Calculated properties

formula; method; result
Nb(110) on MoSi2(001) (molybdenum disilicide structure); r2SCAN+rVV10; metal–substrate distance 1.92 Å
F-43m GaSb(110) on I-42d CuPN2(101); r2SCAN+rVV10 with HSE06 band edges; "valence band discontinuity ΔE_v (positive if higher in GaSb) 1.15 eV; conduction band discontinuity ΔE_c (positive if higher in GaSb) -1.53 eV"